Relaxed structures from a DFT study of a Si vacancy near the interface of SiO2 on Si(111)

They can include metastable forms and reference structures, such as a clean host or a free molecule. Learned potentials proposed many of the starting structures, and made any amorphous part.

A periodic cell (H6O85Si181, net moment 2 μB), relaxed in HSE06:
272
Lattice="11.5491 0 0 0 13.3358 0 -0.2515 0.7446 30.4363" pbc="T T T"
Si 9.521 3.606 0.561
Si 7.574 0.196 0.658
Si 11.414 0.268 0.71
Si 0.004 6.883 0.733
Si 3.729 6.921 0.739
Si 9.558 10.24 0.697
Si 5.569 10.308 0.726
Si 3.752 0.378 0.798
Si 1.934 3.439 0.757
Si 5.648 3.583 0.843
Si 1.822 10.257 0.762
Si 7.599 6.835 0.853
Si 7.623 2.452 1.412
Si 7.56 9.145 1.376
Si 11.433 2.495 1.456
Si 1.869 5.707 1.494
Si 9.587 5.786 1.496
Si 11.459 9.113 1.515
Si 1.821 12.506 1.458
Si 5.641 12.505 1.519
Si 9.508 12.461 1.481
Si 5.635 5.805 1.585
Si 3.713 9.127 1.569
Si 3.792 2.485 1.772
Si 7.614 2.456 3.801
Si 11.436 2.483 3.838
Si 7.579 9.133 3.78
Si 1.811 12.481 3.829
Si 9.51 12.469 3.84
Si 1.831 5.76 3.864
Si 5.65 5.806 3.92
Si 9.553 5.783 3.852
Si 3.719 9.116 3.923
Si 11.432 9.118 3.866
Si 5.652 12.475 3.872
Si 3.755 2.471 4.059
Si 9.521 1.358 4.634
Si 7.605 4.682 4.612
Si 9.496 8.013 4.63
Si 7.585 11.343 4.61
Si 11.436 11.356 4.619
Si 1.787 1.347 4.674
Si 5.707 1.346 4.681
Si 3.74 4.706 4.735
Si 11.451 4.684 4.676
Si 1.778 7.982 4.679
Si 5.675 8.034 4.668
Si 3.72 11.361 4.652
Si 1.794 1.344 7.029
Si 5.689 1.34 7.022
Si 9.515 1.361 7
Si 7.599 4.691 6.974
Si 11.437 4.689 7.032
Si 5.671 8.026 7.027
Si 9.498 8.008 7.01
Si 7.595 11.337 6.969
Si 3.724 11.352 7.009
Si 11.43 11.355 6.977
Si 3.736 4.699 7.059
Si 1.749 7.981 7.054
Si 3.739 0.242 7.794
Si 7.606 0.214 7.769
Si 11.419 0.229 7.799
Si 1.807 3.573 7.804
Si 5.682 3.576 7.764
Si 9.507 3.591 7.792
Si 3.719 6.928 7.789
Si 7.589 6.895 7.823
Si 1.787 10.226 7.77
Si 9.515 10.238 7.781
Si 5.664 10.254 7.782
Si 11.358 6.87 7.924
Si 1.815 3.58 10.147
Si 5.697 3.581 10.101
Si 3.684 6.93 10.121
Si 1.777 10.214 10.119
Si 5.67 10.248 10.134
Si 9.522 10.243 10.145
Si 7.596 13.529 10.11
Si 9.49 3.582 10.153
Si 7.561 6.889 10.203
Si 3.742 13.579 10.156
Si 11.42 13.568 10.153
Si 11.288 6.826 10.363
Si 7.602 2.406 10.857
Si 3.771 2.499 10.885
Si 11.424 2.471 10.893
Si 1.789 5.798 10.943
Si 5.592 5.803 10.887
Si 7.599 9.144 10.926
Si 3.725 9.15 10.88
Si 1.801 12.438 10.895
Si 5.673 12.461 10.931
Si 11.409 9.104 10.982
Si 9.501 12.458 10.965
Si 9.289 5.666 11.284
Si -0.059 2.491 13.227
Si 7.713 2.547 13.182
Si 3.838 2.569 13.225
Si 5.768 5.827 13.219
Si 3.765 9.187 13.214
Si 1.841 12.457 13.235
Si 1.94 5.838 13.281
Si -0.101 9.146 13.341
Si 7.633 9.206 13.278
Si 5.724 12.535 13.288
Si 9.508 12.508 13.334
Si 7.941 4.89 13.556
Si 1.918 1.388 13.834
Si 5.7 8.069 13.919
Si 5.767 1.468 13.988
Si 3.791 11.396 14.027
Si 9.582 1.418 14.098
Si 0.079 4.671 14.05
Si 1.881 8.061 14.054
Si -0.113 11.396 14.079
Si 3.852 4.755 14.17
Si 9.498 8.106 14.166
Si 7.595 11.392 14.185
Si 7.859 4.797 15.986
Si 1.967 1.386 16.112
Si 5.729 8.092 16.229
Si 5.781 1.472 16.319
Si 0.069 4.754 16.37
Si 1.93 8.086 16.401
Si 3.777 11.404 16.373
Si 11.402 11.407 16.429
Si 9.637 1.461 16.486
Si 9.533 8.006 16.525
Si 3.848 4.777 16.596
Si 7.577 11.373 16.596
Si 5.937 3.736 16.986
Si 0.102 13.67 17.046
Si 3.855 13.656 17.008
Si 7.514 6.854 17.074
Si 1.804 10.329 17.093
Si 1.897 3.479 17.159
Si 9.67 3.749 17.164
Si 0.013 6.972 17.157
Si 7.651 13.687 17.161
Si 3.905 7.092 17.286
Si 5.59 10.197 17.259
Si 9.52 10.217 17.316
H 3.814 13.708 18.487
O 0.573 0.494 18.626
O 6.334 3.959 18.584
O 6.988 6.517 18.622
O 1.617 3.005 18.734
O 1.682 10.354 18.724
O 7.461 0.549 18.786
O 9.735 3.986 18.805
O 4.184 7.473 18.892
O 5.29 9.876 18.87
O 9.557 9.999 18.96
Si 1.244 1.647 19.541
Si 0.239 6.855 19.483
Si 6.647 5.221 19.561
H 1.297 5.882 19.837
Si 4.583 8.757 19.834
O 10.342 6.294 20.04
O 0.662 8.316 20.097
Si 1.661 9.6 20.141
O 7.995 11.709 20.117
Si 9.572 4.863 20.169
Si 8.052 13.316 20.16
O 2.561 1.072 20.276
O 9.565 13.823 20.347
O 7.986 4.991 20.424
Si 8.923 10.418 20.386
O 3.191 9.232 20.501
O 5.385 5.358 20.59
O 0.164 1.93 20.703
O 5.572 8.505 21.113
O 8.018 9.274 21.07
O 1.156 10.67 21.227
Si 10.678 0.918 21.424
O 10.088 10.75 21.428
O 7.216 13.85 21.397
O 10.153 4.15 21.476
O 4.774 1.382 21.564
Si 3.178 1.446 21.713
O -0.114 12.924 21.926
Si -0.083 11.313 22.016
O 2.717 2.94 22.14
Si 6.736 9.165 22.051
Si 5.225 5.496 22.205
Si 6.047 0.878 22.404
O 10.071 1.799 22.645
O 1.415 6.78 22.56
O 6.311 10.614 22.627
O 6.648 6.097 22.652
O 3.962 6.411 22.693
Si 10.45 3.373 22.846
H 0.629 7.174 22.936
O 2.656 13.764 22.865
O 5.159 4.087 22.995
O 0.435 3.513 23.238
O 5.61 12.968 23.297
O 6.604 1.994 23.411
O 7.115 8.394 23.442
Si 1.995 3.394 23.522
O 0.034 10.857 23.546
Si 2.59 6.325 23.58
Si 6.047 11.557 23.904
Si 7.021 6.881 23.998
Si 5.986 3.285 24.124
O 9.675 4.029 24.085
O 2.51 4.797 24.068
Si 2.26 0.701 24.419
O 8.416 6.323 24.629
O 2.309 2.292 24.658
O 0.747 13.581 24.688
O 7.21 4.065 24.798
O 4.818 11.063 24.818
O 7.331 11.729 24.888
H 9.853 13.087 24.891
O 5.795 6.614 25.046
O 2.382 7.145 24.976
Si 0.724 10.578 24.965
O 2.302 10.881 24.973
Si 8.638 4.757 25.052
O 4.983 2.9 25.331
O 0.59 9.012 25.278
O 3.302 13.255 25.373
Si 3.546 11.671 25.603
Si 11.104 13.046 25.644
O -0.002 11.53 26.048
Si 1.477 7.923 26.071
Si 7.534 11.968 26.479
O 9.093 4.627 26.599
Si 5.726 6.261 26.632
Si 5.061 3.255 26.907
O 0.349 7.128 26.949
O 8.934 11.292 26.928
O 7.522 13.535 26.854
O 5.779 4.701 27.031
O 10.958 13.946 26.965
O 7.033 7.009 27.167
O 2.471 8.573 27.172
O 3.762 11.453 27.194
O 4.361 6.793 27.275
O 6.36 11.266 27.308
O 3.617 3.308 27.602
O 5.892 2.11 27.67
O 8.452 2.417 27.823
O 10.913 3.131 27.808
O 10.628 9.361 27.801
O 1.552 1.767 27.943
Si 9.405 3.7 27.893
Si 7.275 1.35 27.958
Si 3.755 8.077 28.021
O 4.883 9.221 28.014
Si 5.006 10.826 28.023
Si -0.044 1.644 28.058
O 9.47 7.037 28.072
Si 10.908 7.774 28.067
Si 9.306 10.253 28.106
O 8.067 9.217 28.248
Si 7.974 7.608 28.294
Si 2.677 2.628 28.713
O 9.214 4.424 29.336
O 7.26 0.75 29.455
O 11.075 1.072 29.504
O -0.01 7.596 29.537
O 3.371 7.698 29.532
O 9.457 11.065 29.489
O 3.495 1.57 29.638
O 1.975 3.805 29.6
O 5.034 11.305 29.554
O 7.295 7.208 29.686
H 1.593 10.949 29.708
H 5.235 4.339 29.799

A periodic cell (H6O85Si181, charge -1, net moment 1 μB), relaxed in HSE06:
272
Lattice="11.5491 0 0 0 13.3358 0 -0.2515 0.7446 30.4363" pbc="T T T"
Si 9.519 3.604 0.563
Si 7.569 0.193 0.661
Si 11.411 0.265 0.714
Si 0.001 6.882 0.735
Si 3.727 6.92 0.741
Si 9.553 10.236 0.699
Si 5.564 10.306 0.729
Si 3.748 0.375 0.803
Si 1.931 3.438 0.759
Si 5.643 3.58 0.845
Si 1.816 10.257 0.766
Si 7.597 6.833 0.856
Si 7.62 2.449 1.415
Si 7.555 9.143 1.382
Si 11.43 2.492 1.461
Si 1.867 5.706 1.498
Si 9.585 5.784 1.5
Si 11.455 9.112 1.522
Si 1.817 12.505 1.467
Si 5.638 12.502 1.526
Si 9.504 12.457 1.483
Si 5.631 5.803 1.587
Si 3.707 9.125 1.574
Si 3.788 2.483 1.778
Si 7.609 2.452 3.805
Si 11.431 2.48 3.844
Si 7.573 9.128 3.787
Si 1.807 12.478 3.84
Si 9.505 12.464 3.844
Si 1.825 5.758 3.869
Si 5.642 5.804 3.923
Si 9.548 5.78 3.858
Si 3.71 9.113 3.928
Si 11.425 9.116 3.874
Si 5.647 12.47 3.88
Si 3.75 2.468 4.066
Si 9.515 1.352 4.637
Si 7.598 4.679 4.615
Si 9.49 8.01 4.64
Si 7.581 11.338 4.619
Si 11.431 11.353 4.632
Si 1.782 1.345 4.685
Si 5.702 1.342 4.688
Si 3.733 4.704 4.742
Si 11.445 4.682 4.685
Si 1.77 7.979 4.691
Si 5.665 8.031 4.673
Si 3.716 11.356 4.665
Si 1.788 1.343 7.04
Si 5.683 1.335 7.029
Si 9.509 1.354 7.002
Si 7.59 4.686 6.975
Si 11.427 4.687 7.042
Si 5.657 8.021 7.032
Si 9.49 8.002 7.021
Si 3.721 11.344 7.024
Si 7.591 11.329 6.978
Si 11.425 11.354 6.993
Si 3.725 4.697 7.068
Si 1.732 7.975 7.068
Si 3.733 0.237 7.803
Si 7.6 0.207 7.774
Si 11.412 0.231 7.816
Si 1.797 3.572 7.819
Si 5.672 3.573 7.77
Si 9.496 3.582 7.79
Si 3.705 6.926 7.802
Si 7.575 6.891 7.822
Si 1.78 10.221 7.787
Si 5.663 10.246 7.797
Si 9.512 10.232 7.796
Si 11.344 6.863 7.952
Si 5.683 3.577 10.107
Si 9.473 3.577 10.145
Si 3.659 6.923 10.136
Si 1.767 10.206 10.138
Si 7.59 13.518 10.115
Si 1.796 3.582 10.163
Si 7.547 6.876 10.195
Si 5.677 10.232 10.153
Si 9.522 10.23 10.162
Si 3.736 13.574 10.166
Si 11.413 13.579 10.174
Si 11.254 6.807 10.398
Si 7.591 2.396 10.853
Si 3.756 2.497 10.891
Si 11.404 2.485 10.925
Si 5.574 5.803 10.887
Si 3.723 9.147 10.89
Si 1.792 12.437 10.903
Si 5.669 12.449 10.936
Si 1.767 5.797 10.977
Si 7.607 9.121 10.951
Si 11.405 9.09 11.012
Si 9.499 12.451 10.973
Si 9.237 5.636 11.309
Si 7.696 2.545 13.178
Si 3.827 2.563 13.233
Si 5.749 5.817 13.22
Si 3.789 9.195 13.224
Si 1.831 12.492 13.243
Si -0.089 2.638 13.263
Si 1.889 5.823 13.323
Si 7.745 9.112 13.308
Si 5.745 12.509 13.293
Si 9.52 12.518 13.342
Si -0.106 9.132 13.376
Si 7.933 4.894 13.507
Si 1.868 1.44 13.824
Si 5.735 8.071 13.905
Si 5.763 1.45 13.98
Si 11.388 4.918 14.002
Si 1.904 8.065 14.048
Si 3.789 11.411 14.021
Si 9.59 1.446 14.082
Si 9.607 7.834 14.116
Si -0.104 11.393 14.074
Si 3.83 4.755 14.164
Si 7.628 11.34 14.166
Si 7.876 4.81 15.952
Si 1.969 1.401 16.102
Si 5.746 8.089 16.217
Si 5.79 1.477 16.311
Si 0.081 4.771 16.326
Si 1.939 8.088 16.4
Si 3.787 11.409 16.369
Si 11.412 11.416 16.425
Si 9.641 1.479 16.473
Si 9.563 8.007 16.488
Si 3.857 4.777 16.589
Si 7.596 11.37 16.578
Si 5.956 3.748 16.965
Si 0.104 13.682 17.035
Si 3.858 13.665 16.994
Si 1.892 3.498 17.143
Si 9.689 3.772 17.147
Si 7.545 6.864 17.057
Si 1.813 10.332 17.089
Si 7.664 13.686 17.142
Si 0.025 6.971 17.17
Si 5.607 10.198 17.242
Si 3.918 7.094 17.274
Si 9.535 10.208 17.297
H 3.809 13.72 18.473
O 0.567 0.506 18.623
O 6.351 3.965 18.57
O 7.01 6.523 18.61
O 1.611 3.021 18.726
O 1.689 10.36 18.724
O 7.473 0.534 18.774
O 9.744 4 18.796
O 4.202 7.473 18.886
O 5.312 9.879 18.86
O 9.559 10.001 18.95
Si 1.244 1.663 19.526
Si 6.665 5.228 19.541
Si 0.256 6.861 19.486
Si 4.601 8.759 19.818
H 1.312 5.891 19.857
O 10.362 6.298 20.059
O 0.68 8.32 20.116
Si 1.68 9.602 20.137
O 8.007 11.709 20.14
Si 9.583 4.87 20.159
Si 8.06 13.316 20.151
O 2.563 1.088 20.267
O 7.996 5 20.421
Si 8.939 10.414 20.376
O 9.57 13.828 20.351
O 3.212 9.239 20.494
O 5.403 5.361 20.58
O 0.174 1.935 20.705
O 5.587 8.505 21.106
O 8.038 9.273 21.075
O 1.185 10.674 21.233
O 7.218 0.526 21.383
Si 10.69 0.92 21.419
O 10.112 10.739 21.415
O 10.15 4.145 21.472
O 4.773 1.388 21.566
Si 3.176 1.454 21.703
O -0.104 12.923 21.921
Si 6.749 9.162 22.043
Si -0.065 11.312 22.005
O 2.72 2.947 22.142
Si 5.238 5.494 22.191
Si 6.051 0.88 22.393
O 10.089 1.796 22.65
O 1.428 6.771 22.56
O 6.321 10.609 22.627
O 6.658 6.09 22.654
O 3.976 6.407 22.693
Si 10.455 3.375 22.838
H 0.644 7.179 22.924
O 2.654 13.771 22.858
O 5.167 4.084 22.985
O 0.438 3.532 23.242
O 5.618 12.965 23.285
O 6.606 1.988 23.412
O 7.123 8.391 23.439
Si 1.996 3.401 23.522
O 0.041 10.861 23.541
Si 2.603 6.323 23.578
Si 6.054 11.557 23.896
Si 7.027 6.88 23.995
Si 5.987 3.283 24.118
O 9.674 4.022 24.082
O 2.523 4.797 24.075
Si 2.261 0.704 24.411
O 8.418 6.318 24.632
O 2.304 2.294 24.657
O 0.75 13.579 24.687
O 7.21 4.061 24.8
O 4.824 11.067 24.814
O 7.334 11.732 24.887
H 9.855 13.086 24.892
Si 8.639 4.751 25.049
O 5.8 6.617 25.046
O 2.391 7.147 24.975
Si 0.73 10.579 24.957
O 2.308 10.882 24.973
O 4.98 2.902 25.324
O 0.596 9.013 25.273
O 3.305 13.258 25.365
Si 3.551 11.675 25.598
Si 11.107 13.044 25.642
O 0.002 11.527 26.044
Si 1.483 7.923 26.067
Si 7.536 11.968 26.478
O 9.095 4.62 26.598
Si 5.728 6.26 26.63
Si 5.058 3.252 26.9
O 0.353 7.13 26.947
O 8.937 11.292 26.927
O 7.525 13.535 26.854
O 5.774 4.699 27.028
O 10.961 13.941 26.965
O 7.037 6.999 27.169
O 2.474 8.574 27.17
O 3.767 11.46 27.19
O 4.364 6.795 27.275
O 6.363 11.267 27.308
O 3.615 3.302 27.6
O 5.891 2.107 27.662
O 8.45 2.415 27.828
O 10.912 3.125 27.809
O 10.629 9.361 27.799
O 1.552 1.764 27.945
Si 9.405 3.697 27.895
Si 7.273 1.348 27.959
Si 3.757 8.078 28.021
O 4.884 9.224 28.008
Si 5.007 10.829 28.023
Si -0.044 1.639 28.061
O 9.474 7.036 28.069
Si 10.912 7.774 28.067
Si 9.306 10.251 28.104
O 8.068 9.213 28.236
Si 7.977 7.604 28.294
Si 2.677 2.625 28.716
O 9.215 4.423 29.336
O 7.252 0.748 29.455
O 11.075 1.065 29.506
O -0.009 7.597 29.537
O 3.372 7.701 29.531
O 9.452 11.058 29.489
O 3.494 1.567 29.641
O 1.975 3.804 29.6
O 5.032 11.304 29.554
O 7.299 7.21 29.686
H 1.586 10.952 29.711
H 5.23 4.334 29.801

A periodic cell (H6O85Si181, charge -2), relaxed in HSE06:
272
Lattice="11.5491 0 0 0 13.3358 0 -0.2515 0.7446 30.4363" pbc="T T T"
Si 9.52 3.605 0.571
Si 7.571 0.193 0.666
Si 11.413 0.267 0.714
Si 0.005 6.885 0.733
Si 3.731 6.921 0.735
Si 9.556 10.239 0.695
Si 5.571 10.313 0.722
Si 3.75 0.378 0.808
Si 1.933 3.441 0.763
Si 5.646 3.583 0.847
Si 1.819 10.261 0.761
Si 7.598 6.838 0.855
Si 7.621 2.45 1.421
Si 7.557 9.149 1.382
Si 11.433 2.493 1.462
Si 1.872 5.71 1.496
Si 9.587 5.788 1.499
Si 11.457 9.115 1.518
Si 1.819 12.507 1.47
Si 5.639 12.506 1.532
Si 9.506 12.458 1.485
Si 5.635 5.807 1.589
Si 3.715 9.13 1.559
Si 3.79 2.486 1.782
Si 7.613 2.456 3.811
Si 11.437 2.48 3.842
Si 7.574 9.137 3.787
Si 1.81 12.481 3.843
Si 9.507 12.464 3.845
Si 1.838 5.763 3.865
Si 5.649 5.809 3.925
Si 9.553 5.786 3.857
Si 3.724 9.123 3.911
Si 11.431 9.118 3.871
Si 5.651 12.479 3.887
Si 3.756 2.473 4.071
Si 9.521 1.352 4.636
Si 7.604 4.684 4.621
Si 9.49 8.018 4.635
Si 7.582 11.345 4.63
Si 11.433 11.354 4.634
Si 1.787 1.348 4.688
Si 5.707 1.35 4.703
Si 11.457 4.685 4.671
Si 1.79 7.99 4.671
Si 5.669 8.037 4.676
Si 3.72 11.36 4.666
Si 3.742 4.709 4.751
Si 1.794 1.345 7.044
Si 5.691 1.35 7.047
Si 9.516 1.355 6.998
Si 7.6 4.692 6.982
Si 11.446 4.691 7.02
Si 1.769 7.986 7.038
Si 5.662 8.025 7.037
Si 9.485 8.008 7.013
Si 7.589 11.345 6.993
Si 3.724 11.351 7.027
Si 11.425 11.352 6.994
Si 3.743 4.703 7.078
Si 3.74 0.243 7.811
Si 7.607 0.225 7.799
Si 11.417 0.228 7.815
Si 1.81 3.576 7.817
Si 5.688 3.585 7.8
Si 9.518 3.584 7.771
Si 3.719 6.927 7.826
Si 7.574 6.896 7.839
Si 1.784 10.223 7.784
Si 9.506 10.235 7.799
Si 5.662 10.251 7.806
Si 11.379 6.887 7.874
Si 5.714 3.605 10.143
Si 9.508 3.588 10.114
Si 1.77 10.207 10.138
Si 7.601 13.57 10.148
Si 3.745 0.25 10.175
Si 1.815 3.58 10.162
Si 3.715 6.903 10.172
Si 7.551 6.865 10.215
Si 5.67 10.243 10.165
Si 9.505 10.234 10.167
Si 11.418 13.57 10.173
Si 11.312 6.841 10.273
Si 3.781 2.509 10.897
Si 7.63 2.454 10.917
Si 11.422 2.476 10.911
Si 1.773 5.804 10.948
Si 3.718 9.141 10.899
Si 1.801 12.434 10.901
Si 5.683 12.469 10.943
Si 5.607 5.794 11.024
Si 7.591 9.115 10.956
Si 11.396 9.089 10.985
Si 9.493 12.455 10.978
Si 9.367 5.693 11.175
Si 3.852 2.577 13.24
Si 7.852 2.831 13.222
Si 3.739 9.187 13.235
Si 1.806 12.425 13.246
Si -0.051 2.478 13.257
Si 1.756 5.804 13.299
Si 7.59 9.114 13.318
Si 9.486 12.492 13.349
Si 5.744 12.594 13.3
Si 5.815 5.688 13.374
Si 11.33 9.037 13.356
Si 9.025 5.299 13.683
Si 1.926 1.367 13.816
Si 5.888 1.591 13.932
Si 5.62 7.976 13.897
Si 1.823 8.048 14.03
Si 3.792 11.418 14.014
Si 9.564 1.414 14.071
Si 11.348 4.689 14.062
Si 3.734 4.797 14.117
Si 9.385 7.786 14.141
Si 11.387 11.319 14.058
Si 7.574 11.343 14.161
Si 7.929 4.875 15.948
Si 1.975 1.395 16.097
Si 5.718 8.088 16.211
Si 5.812 1.515 16.264
Si 0.069 4.727 16.387
Si 1.91 8.083 16.383
Si 3.778 11.421 16.364
Si 11.398 11.415 16.411
Si 9.643 1.486 16.464
Si 3.846 4.785 16.545
Si 9.504 8.01 16.513
Si 7.568 11.381 16.574
Si 5.978 3.791 16.898
Si 0.098 13.685 17.021
Si 3.885 13.687 16.968
Si 1.919 3.491 17.147
Si 7.506 6.872 17.111
Si -0.011 6.966 17.142
Si 1.8 10.33 17.071
Si 7.66 13.702 17.125
Si 9.658 3.772 17.205
Si 5.584 10.192 17.238
Si 3.892 7.09 17.265
Si 9.515 10.226 17.284
H 3.869 13.757 18.45
O 6.333 4.009 18.523
O 0.563 0.492 18.616
O 1.642 2.998 18.73
O 6.957 6.582 18.674
O 1.683 10.343 18.711
O 7.461 0.539 18.764
O 9.778 3.931 18.869
O 4.152 7.467 18.889
O 5.288 9.871 18.863
O 9.55 10.026 18.944
Si 1.244 1.645 19.516
Si 6.641 5.236 19.534
Si 0.23 6.851 19.458
H 1.289 5.881 19.823
Si 4.575 8.749 19.812
O 10.345 6.286 20.059
O 0.662 8.306 20.103
Si 1.663 9.588 20.122
Si 8.05 13.324 20.136
Si 9.57 4.856 20.18
O 7.982 11.717 20.154
O 2.551 1.056 20.274
O 9.566 13.82 20.338
O 7.977 4.986 20.406
Si 8.92 10.422 20.367
O 3.192 9.234 20.504
O 5.382 5.327 20.587
O 0.173 1.932 20.697
O 5.565 8.491 21.103
O 8.02 9.271 21.054
O 1.157 10.66 21.216
O 7.221 0.553 21.373
Si 10.686 0.915 21.402
O 10.084 10.739 21.424
O 10.115 4.174 21.529
O 4.767 1.39 21.565
Si 3.169 1.443 21.698
O -0.111 12.918 21.912
Si 6.737 9.145 22.025
Si -0.082 11.307 21.992
O 2.709 2.936 22.138
Si 5.228 5.472 22.192
Si 6.048 0.879 22.383
O 1.432 6.769 22.547
O 10.081 1.784 22.639
O 6.313 10.585 22.631
O 6.654 6.058 22.651
O 3.976 6.396 22.701
Si 10.443 3.358 22.857
H 0.636 7.169 22.894
O 2.659 13.762 22.863
O 5.149 4.07 23.002
O 0.43 3.51 23.25
O 5.619 12.95 23.259
O 6.592 1.973 23.424
O 7.131 8.366 23.416
Si 1.99 3.392 23.518
O 0.038 10.862 23.533
Si 2.597 6.317 23.573
Si 6.052 11.55 23.886
Si 7.032 6.86 23.981
Si 5.977 3.269 24.127
O 9.677 3.971 24.13
O 2.506 4.793 24.07
Si 2.264 0.702 24.412
O 8.423 6.295 24.62
O 2.31 2.292 24.658
O 0.753 13.581 24.688
O 7.201 4.049 24.805
O 4.822 11.069 24.811
Si 0.727 10.581 24.947
O 7.331 11.735 24.878
H 9.855 13.092 24.89
O 5.809 6.611 25.04
O 2.384 7.142 24.97
O 2.305 10.884 24.968
Si 8.633 4.732 25.06
O 4.977 2.891 25.339
O 0.596 9.015 25.267
O 3.306 13.258 25.37
Si 3.55 11.674 25.595
Si 11.108 13.046 25.639
O -0.001 11.527 26.037
Si 1.481 7.924 26.061
Si 7.532 11.968 26.469
O 9.074 4.621 26.614
Si 5.732 6.261 26.624
Si 5.059 3.253 26.911
O 0.35 7.134 26.942
O 8.934 11.296 26.92
O 7.513 13.533 26.853
O 5.773 4.702 27.03
O 10.964 13.94 26.964
O 7.041 7 27.165
O 2.475 8.574 27.163
O 3.764 11.455 27.187
O 4.367 6.801 27.261
O 6.36 11.258 27.292
O 3.616 3.306 27.608
O 5.894 2.113 27.676
O 8.457 2.403 27.831
O 10.909 3.126 27.805
O 10.627 9.365 27.792
O 1.552 1.769 27.942
Si 9.401 3.693 27.903
Si 7.273 1.344 27.966
Si 3.756 8.077 28.016
O 4.881 9.225 28.012
Si 5.008 10.829 28.02
Si -0.044 1.641 28.061
O 9.475 7.039 28.069
Si 10.912 7.779 28.065
Si 9.304 10.255 28.099
O 8.067 9.216 28.227
Si 7.977 7.607 28.292
Si 2.675 2.627 28.721
O 9.212 4.418 29.341
O 7.253 0.74 29.458
O 11.076 1.066 29.503
O -0.005 7.603 29.532
O 3.373 7.69 29.522
O 9.45 11.063 29.482
O 5.045 11.318 29.545
O 3.492 1.566 29.642
O 1.973 3.805 29.601
O 7.296 7.217 29.683
H 1.584 10.963 29.705
H 5.234 4.335 29.802
